Computed values

Crystal	System	Functional	Remark	Result
amorphous form of InGaZnO4	In atom (bonded to 5 O; 3.86 Å from the defect) at interstitial H (charge -1; as H on metal; nearest metals Zn at 1.7 Å, In at 1.9 Å, Zn at 2.7 Å, In at 2.9 Å and Ga at 3.3 Å)	HSE06 on r2SCAN geometries	such values missed their lab check, which had only other elements; a learned potential made the glass; usually not the lowest form at this charge; includes a lasting rearrangement of the glass	¹¹⁵In quadrupolar coupling constant C_Q -102 MHz
amorphous form of In2O3	In atom (bonded to 6 O at 2.07 to 2.47 Å), defect-free, quenched sample 4	HSE06 on r2SCAN geometries	such values missed their lab check, which had only other elements; a learned potential made the glass	¹¹⁵In quadrupolar coupling constant C_Q -311 MHz
amorphous In-Ga oxide (In:Ga = 2:1)	In atom (bonded to 5 O at 2.05 to 2.60 Å), defect-free, quenched sample 2	r2SCAN with semicore states	such values missed their lab check, which had only other elements; a learned potential made the glass	¹¹⁵In quadrupolar coupling constant C_Q 201 MHz
amorphous oxide with a metal composition of In:Ga:Zn = 3:1:2	In atom (bonded to 5 O at 1.99 to 2.24 Å), defect-free, quenched sample 1	HSE06 on r2SCAN geometries	such values missed their lab check, which had only other elements; a learned potential made the glass	¹¹⁵In quadrupolar coupling constant C_Q -286 MHz
a-InZnO (In:Zn = 2:1)	In atom (bonded to 6 O at 2.10 to 2.22 Å), defect-free, quenched sample 1	r2SCAN with semicore states	such values missed their lab check, which had only other elements; a learned potential made the glass	¹¹⁵In quadrupolar coupling constant C_Q -115 MHz
amorphous oxide with a metal composition of In:Ga:Zn = 2:1:1	In atom (bonded to 5 O; 2.41 Å from the defect) at interstitial H (charge -1; as a hydroxyl; nearest metals In at 2.4 Å, In at 2.6 Å, Zn at 2.6 Å, In at 2.6 Å and In at 3.3 Å)	HSE06 on r2SCAN geometries	such values missed their lab check, which had only other elements; a learned potential made the glass; it may ionize in a larger cell; metals trap two of the electrons, and in HSE06 such forms are almost never as stable as charge +1	¹¹⁵In quadrupolar coupling constant C_Q 398 MHz
amorphous oxide with a metal composition of In:Ga:Zn = 4:2:3	In atom (bonded to 6 O; 2.98 Å from the defect) at interstitial H (charge -1; as H on metal; nearest metals Zn at 1.6 Å, In at 2.1 Å, In at 2.9 Å, In at 3.0 Å and In at 3.1 Å)	LAK on r2SCAN geometries	such values missed their lab check, which had only other elements; a learned potential made the glass; usually not the lowest form at this charge	¹¹⁵In quadrupolar coupling constant C_Q 156 MHz
amorphous In-Ga oxide (In:Ga = 1:1)	In atom (bonded to 5 O at 2.03 to 2.31 Å), defect-free, quenched sample 4	LAK on r2SCAN geometries	such values missed their lab check, which had only other elements; a learned potential made the glass	¹¹⁵In quadrupolar coupling constant C_Q -363 MHz
amorphous oxide with a metal composition of In:Ga:Zn = 5:1:3	In atom (bonded to 6 O; 3.91 Å from the defect) at an O vacancy (charge 0; the missing O was bonded to 2 In and 1 Zn; nearest metals In at 1.4 Å, In at 2.1 Å, Zn at 2.2 Å, In at 3.2 Å and Zn at 3.3 Å)	DFT (r2SCAN)	such values missed their lab check, which had only other elements; a learned potential made the glass	¹¹⁵In quadrupolar coupling constant C_Q 186 MHz; η (EFG) 0.50
amorphous In-Ga-Zn oxide (In:Ga:Zn = 10:1:1)	In atom (with a share of the trapped electrons; neighbours O at 2.07, 2.16, 2.25 and 2.55 Å; nearest metal Ga at 2.57 Å; 5.26 Å from the defect) at interstitial H (charge -1; as a hydroxyl; nearest metals In at 2.6 Å, Ga at 2.7 Å, In at 2.7 Å, In at 3.1 Å and Zn at 3.2 Å)	DFT (r2SCAN)	such values missed their lab check, which had only other elements; a learned potential made the glass; metals trap two of the electrons, and in HSE06 such forms are almost never as stable as charge +1; includes a lasting rearrangement of the glass	¹¹⁵In quadrupolar coupling constant C_Q -359 MHz; η (EFG) 0.50
amorphous oxide with a metal composition of In:Ga:Zn = 3:1:1	In atom (bonded to 5 O; 3.53 Å from the defect) at interstitial H (charge +1; as a hydroxyl; nearest metals Ga at 2.5 Å, Zn at 2.6 Å, In at 2.7 Å, In at 2.9 Å and In at 3.1 Å)	LAK on r2SCAN geometries	such values missed their lab check, which had only other elements; a learned potential made the glass	¹¹⁵In quadrupolar coupling constant C_Q -280 MHz
amorphous oxide with a metal composition of In:Ga:Zn = 1:3:2	In atom (bonded to 5 O; 3.99 Å from the defect) (the higher in coupling of 2 such) at an O vacancy (charge +2; the missing O was bonded to 2 In, 1 Ga and 1 Zn; nearest metals Ga at 2.1 Å, In at 2.3 Å, Zn at 2.5 Å, In at 2.7 Å and Ga at 3.6 Å)	DFT (r2SCAN)	such values missed their lab check, which had only other elements; a learned potential made the glass; includes a lasting rearrangement of the glass	¹¹⁵In quadrupolar coupling constant C_Q 351 MHz; η (EFG) 0.57